DFT results

Formula, Symmetry, System, Theory, Remark, Eigenvalue of A(²⁹Si) closest to zero [MHz], ²⁹Si hyperfine parameter A2 (principal values ordered by magnitude) [MHz], Largest-magnitude principal component of A(²⁹Si) [MHz]
diamond cubic Si, Fd-3m, "interstitial Re, charge 0, spin 1/2, about D2 symmetry, nucleus: Si with 4 Si at 2.35 to 2.36 Å, 4.5 Å from the atom with the most spin, mean of 4 alike, the higher in axial coupling's size of 2 such", DFT-HSE06, the isotropic part lacks core polarization, -22.9, -23.5, -25.3